First-principles data

DySiO (space group R-3m, rhombohedral) was studied in a photodiode's simulation (drift-diffusion, with HSE06's gap and AMSET on r²SCAN's bands), where its photodiode bandwidth equals 2.56 GHz, its bandwidth-efficiency product equals 2.56 GHz, its saturation current density equals 201.2 A/cm² and its quantum efficiency at 193 nm equals 100 %.
the yttrium aluminum nitride YAlN2 (space group Pna2_1, orthorhombic) was studied in a photodiode's simulation (drift-diffusion, with HSE06's gap and AMSET on r²SCAN's bands), where its photodiode bandwidth equals 3.59 GHz, its bandwidth-efficiency product equals 3.59 GHz, its saturation current density equals 292.5 A/cm² and its quantum efficiency at 248 nm equals 100 %.
Bi4Se3S3 (space group Pmc2_1, orthorhombic) was studied in a photodiode's simulation (drift-diffusion, with HSE06's gap and AMSET on r²SCAN's bands), where its photodiode bandwidth equals 5.06 GHz, its bandwidth-efficiency product equals 5.06 GHz, its saturation current density equals 2519.8 A/cm² and its quantum efficiency at 430 nm equals 100 %.
Within a photodiode's simulation (drift-diffusion, with HSE06's gap and AMSET on r²SCAN's bands), the sodium calcium bismuth fluoride NaCaBiF6 (space group P3, trigonal) (remark: for evenly absorbed light, since the calculation absorbs none) is found to have a photodiode bandwidth of 0.50 GHz and a saturation current density of 303.9 A/cm².
Within a photodiode's simulation (drift-diffusion, with HSE06's gap and AMSET on r²SCAN's bands), the silver cadmium aluminum telluride AgCdAlTe3 (space group Cm, monoclinic) is found to have a photodiode bandwidth of 11.99 GHz, a bandwidth-efficiency product of 11.99 GHz, a saturation current density of 462.2 A/cm² and a quantum efficiency at 355 nm of 100 %.
MgCdGe2P4 (space group I-4, tetragonal) was studied in a photodiode's simulation (drift-diffusion, with HSE06's gap and AMSET on r²SCAN's bands), where its photodiode bandwidth equals 18.59 GHz, its bandwidth-efficiency product equals 18.59 GHz, its saturation current density equals 1888.5 A/cm² and its quantum efficiency at 213 nm equals 100 %.
Within a photodiode's simulation (drift-diffusion, with HSE06's gap and AMSET on r²SCAN's bands), scheelite hafnium germanate (remark: for evenly absorbed light, since the calculation absorbs none) is found to have a photodiode bandwidth of 1.25 GHz and a saturation current density of 489.6 A/cm².
LiAgGeF6 (space group P-31c) (wavelength: 193, thickness: 2000, diameter: 50, bias: 3, gap: HSE06, bands: semilocal, hole mobility: 0.68) was studied in a photodiode's simulation (drift-diffusion from r²SCAN and HSE06, with an input set by hand) (remark: with an input set by hand), where its photodiode bandwidth equals 0.76 GHz, its quantum efficiency at 193 nm equals 100 %, its bandwidth-efficiency product equals 0.76 GHz and its saturation current density equals 46.4 A/cm².
barium tetragermanate (space group P321, trigonal) was studied in a photodiode's simulation (drift-diffusion, with HSE06's gap and AMSET on r²SCAN's bands), where its photodiode bandwidth equals 2.60 GHz, its bandwidth-efficiency product equals 2.60 GHz, its saturation current density equals 219.1 A/cm² and its quantum efficiency at 193 nm equals 100 %.
Within a photodiode's simulation (drift-diffusion, with HSE06's gap and AMSET on r²SCAN's bands), Ba4In2Te2S5 (space group P4/mbm) is found to have a photodiode bandwidth of 1.98 GHz, a bandwidth-efficiency product of 0.372 GHz, a saturation current density of 1204.8 A/cm² and a quantum efficiency at 405 nm of 19 %.
Within a photodiode's simulation (drift-diffusion, with HSE06's gap and AMSET on r²SCAN's bands), Li3BiO4 (space group P2/c) is found to have a photodiode bandwidth of 3.07 GHz, a bandwidth-efficiency product of 3.07 GHz, a saturation current density of 269.7 A/cm² and a quantum efficiency at 248 nm of 100 %.
the zinc beryllium telluride Zn3BeTe4 (space group P-43m, cubic) was studied in a photodiode's simulation (drift-diffusion, with HSE06's gap and AMSET on r²SCAN's bands), where its photodiode bandwidth equals 7.27 GHz, its bandwidth-efficiency product equals 7.27 GHz, its saturation current density equals 450.2 A/cm² and its quantum efficiency at 355 nm equals 100 %.
Within a photodiode's simulation (drift-diffusion, with HSE06's gap and carriers and r²SCAN's spectrum), SnIrTe (space group P21/c) is found to have a photodiode bandwidth of 32.76 GHz, a bandwidth-efficiency product of 32.76 GHz and a saturation current density of 10234.1 A/cm².
Within a photodiode's simulation (drift-diffusion, with HSE06's gap and AMSET on r²SCAN's bands), quartz-type BAsO4 (space group P3121) (remark: for evenly absorbed light, since the calculation absorbs none) is found to have a photodiode bandwidth of 3.23 GHz and a saturation current density of 970.9 A/cm².
Ge4SiS6 (space group Cc, monoclinic) was studied in a photodiode's simulation (drift-diffusion, with HSE06's gap and AMSET on r²SCAN's bands), where its photodiode bandwidth equals 5.35 GHz, its bandwidth-efficiency product equals 5.35 GHz and its saturation current density equals 939.2 A/cm².
Within a photodiode's simulation (drift-diffusion, with HSE06's gap and AMSET on r²SCAN's bands), NaCl-type barium polonide is found to have a photodiode bandwidth of 1.38 GHz, a bandwidth-efficiency product of 1.38 GHz, a saturation current density of 63.8 A/cm² and a quantum efficiency at 193 nm of 100 %.
Ag2ZnSiO4 (space group Pc) (wavelength: 450, thickness: 600, diameter: 10, bias: 0.5, gap: HSE06, bands: semilocal) was studied in a photodiode's simulation (drift-diffusion, with HSE06's gap and AMSET on r²SCAN's bands), where its photodiode bandwidth equals 0.81 GHz, its quantum efficiency at 450 nm equals 85 %, its bandwidth-efficiency product equals 0.6856 GHz and its saturation current density equals 261.6 A/cm².
metamunirite (sodium metavanadate) was studied in a photodiode's simulation (drift-diffusion, with HSE06's gap and AMSET on r²SCAN's bands) (remark: for evenly absorbed light, since the calculation absorbs none), where its photodiode bandwidth equals 0.16 GHz and its saturation current density equals 59.7 A/cm².
Within a photodiode's simulation (drift-diffusion, with HSE06's gap and carriers and r²SCAN's spectrum), the barium lutetium oxide Ba3Lu4O9 (space group R3, rhombohedral) (wavelength: 355, thickness: 2000, diameter: 50, bias: 3, gap: HSE06, bands: hse06) (remark: for evenly absorbed light, since the calculation absorbs none) is found to have a photodiode bandwidth of 0.29 GHz and a saturation current density of 180.1 A/cm².
Ca4SbBr5 (space group Cmmm, orthorhombic) (wavelength: 355, thickness: 2000, diameter: 80, bias: 5, gap: HSE06, bands: semilocal) was studied in a photodiode's simulation (drift-diffusion, with HSE06's gap and AMSET on r²SCAN's bands), where its photodiode bandwidth equals 1.05 GHz, its quantum efficiency at 355 nm equals 100 %, its bandwidth-efficiency product equals 1.05 GHz and its saturation current density equals 65.0 A/cm².
YInSe3 (space group R3m) was studied in a photodiode's simulation (drift-diffusion, with HSE06's gap and AMSET on r²SCAN's bands), where its photodiode bandwidth equals 4.17 GHz, its bandwidth-efficiency product equals 4.14 GHz, its saturation current density equals 458.4 A/cm² and its quantum efficiency at 670 nm equals 99 %.
Within a photodiode's simulation (drift-diffusion, with HSE06's gap and AMSET on r²SCAN's bands), Ba2Sr5B4S13 (space group C2/c, monoclinic) (remark: for evenly absorbed light, since the calculation absorbs none) is found to have a photodiode bandwidth of 0.03 GHz and a saturation current density of 6.1 A/cm².
Sb2AsS2 (space group C2/m) was studied in a photodiode's simulation (drift-diffusion, with HSE06's gap and AMSET on r²SCAN's bands), where its photodiode bandwidth equals 11.89 GHz, its bandwidth-efficiency product equals 11.89 GHz and its saturation current density equals 3394.7 A/cm².
samarium disilicate (space group P2_1/c, monoclinic) (wavelength: 193, thickness: 2000, diameter: 50, bias: 3, gap: HSE06, bands: semilocal, electron mobility: 19) was studied in a photodiode's simulation (drift-diffusion from r²SCAN and HSE06, with an input set by hand) (remark: with an input set by hand; for evenly absorbed light, since the calculation absorbs none), where its photodiode bandwidth equals 0.22 GHz and its saturation current density equals 73.9 A/cm².